Simulation summary

compound & case & functional & remark & transition level above valence band of 4H-SiC (+1/0) [eV] & transition level above valence band of 4H-SiC (0/-1) [eV] \\
\hline
C vacancy near the interface of a SiO$_2$ layer on 4H-SiC(11$\bar{2}$0) & 4H-SiC side of interface 1, depth 0.7 Å, site with 4 Si neighbors & DFT (r2SCAN) & one site in one model; the defect moves or rebonds away from this site; includes a wider rearrangement of the stack; the same calculation in HSE06 missed its lab check & 0.86 & 2.38 \\